Calculated properties

crystal & symmetry & system & theory & remark & result \\
\hline
SiOCH model surface of methylated a-SiO₂ (2.8 Si-CH₃/nm², 1.4 OH/nm²) & - & reaction O-H* + BCl3 → O-BCl2* + HCl, lateral cell area: 1.45 nm² & r2SCAN+rVV10 & one patch of a glass that a learned potential made; the slab may have a lower form & Bader charge of the reacting O atom at the transition state -1.58 e; Bader charge of the reacting H atom at the transition state 0.56 e; Bader charge of the reacting B atom at the transition state 2.16 e; Bader charge of the reacting Cl atom at the transition state -0.54 e \\
a vacancy of O at the 180° domain wall on (100) in polar orthorhombic (Pca21) HfO2 & - & with the tetragonal pattern kept and the polar layers in register, charge 0, defect at (0.25, 0.25, 0.25) of the non-polar parent's cell, 4-fold O site, one defect per 51 Å² of wall, wall moving with oxygen staying in its cation tetrahedron & LDA on r2SCAN+rVV10 geometries & not checked against measurements; depends on the cell's width & barrier for the same area of wall without the defect 0.316 eV \\
InGaZnO₄ (indium gallium zinc oxide) & P2/m & (N_O + Zn_Ga) complex, Ga and Zn ordered in rows, charge +3, spin 1/2, on the O site with 1 Ga and 3 In at a mean 2.15 Å, about C1 symmetry, nucleus: Zn with 4 O at 1.94 to 2.19 Å, 3.01 Å from the atom with the most spin & PBEsol on HSE06 geometries & the isotropic part lacks core polarization & isotropic ⁶⁷Zn hyperfine coupling a 19.0 MHz; axial ⁶⁷Zn hyperfine coupling b (A∥ = a + 2b) 1.89 MHz \\
Si & - & (Al_Si + Bi_Si) complex, charge 0, atom: Si with 3 Si at 2.34 Å and 1 Al at 2.39 Å, 2.4 Å from the defect & r2SCAN ΔSCF & such values missed their lab check; one k-point can split like atoms by about 0.3 eV; the frozen core may make Si's shifts 10 to 20% too large & core-level Si 2p binding-energy shift (relative to the perfect crystal) -0.52 eV; initial-state part of the Si 2p shift (relative to the perfect crystal) -0.52 eV; final-state (screening) part of the Si 2p shift (relative to the perfect crystal) 0.00 eV \\
surface step CH₃CHC(O)CHC* + O* → CH₂CHC(O)CHC* + OH* on the (0001) face of ruthenium & - & - & harmonic transition-state theory on r2SCAN+rVV10//rev-vdW-DF2 & the same calculation in rev-vdW-DF2 missed its lab check on barriers & log10 of the forward rate constant in s⁻¹ (200 °C, per site at unit coverages) -2.8; log10 of the forward rate constant in s⁻¹ (300 °C, per site at unit coverages) 0.0; log10 of the forward rate constant in s⁻¹ (400 °C, per site at unit coverages) 2.0; log10 of the backward rate constant in s⁻¹ (300 °C, per site at unit coverages) 1.8 \\